Within PBEsol ΔSCF on r2SCAN+rVV10 geometries, a C atom (in C4H12NSi; bonded to 3 H and N; 2.5 Å above the adsorbate-free surface's top heavy atom) of reacted SiMe2(NMe2)2 (split into C4H12NSi (on Ga and O) and C2H6N (on Ga)) on bare β-Ga2O3(010) (coverage 0.73 per nm²) (remark: its lab check passed, but had no case like this; the surface is metastable, as it has a lower form; other products may be lower) is found to have a C 1s core-level binding energy (CLBE, from the surface's pre-adsorption vacuum level, aligned to one measured peak) of 292.00 eV. Within DFT-r2SCAN, an O vacancy holding two H (charge 0) in amorphous InGaZnO4 of low density (5.24 g/cm³) (remark: not checked against measurements; a learned potential made the glass; with the core hole its sign may differ; some sites include a lasting rearrangement of the glass) is found to have an initial-state O 1s core-electron binding energy shift (ΔCEBE) from the same atoms in the defect-free host, averaged over O within 4 Å of the defect, mean of 9 sites sampled of 0.03 eV, an initial-state O 1s core-electron binding energy shift (ΔCEBE) from the same atoms in the defect-free host, averaged over O within 4 Å of the defect, minimum of 9 sites sampled of -0.20 eV, an initial-state chemical shift of the O 1s binding energy (average for neighbouring O atoms up to 4 Å from the defect, relative to their own defect-free values, upper end of the range over 9 sites) of 0.17 eV and an initial-state O 1s ΔBE scatter (1σ) among 9 sites, each averaged over O within 4 Å of the defect, relative to the same atoms without the defect of 0.10 eV. Within RPBE, diffusion of the O interstitial or interstitialcy along the Σ5 (210)[001] symmetric tilt grain boundary in rock-salt TiN (remark: not checked against measurements) is found to have a barrier height for diffusive migration along [001] of 0.69 eV, a barrier height for diffusive migration along [1-20] of 2.88 eV, an excess migration barrier over bulk for the easiest direction of -0.19 eV and a migration barrier in the easiest direction minus the bulk's, plus the segregation energy of -5.19 eV. One impact of a neutral 25 eV Ar atom on aminated monoclinic HfO2(001), with 3.8 bridging NH2 and 3.8 bridging OH per nm², after adding 3.8 HF per nm² (incident along the normal, on a line that passes 0.12 Å from F 0.3 Å above the top and 1.94 Å from Hf 0.8 Å below the top, slab at 0 K, depths below the host's highest atom, negative above it) was studied in r2SCAN molecular dynamics (remark: the total energy wasn't well conserved; one trajectory, not a mean), where its increase in potential energy at t = 70 fs equals 16.96 eV, its increase in potential energy at t = 110.5 fs equals 13.39 eV, its increase in potential energy at t = 160 fs equals 12.18 eV, its increase in potential energy at t = 184 fs equals 8.68 eV, its increase in potential energy at t = 206.5 fs equals 8.52 eV and its increase in potential energy at t = 251.5 fs equals 9.28 eV.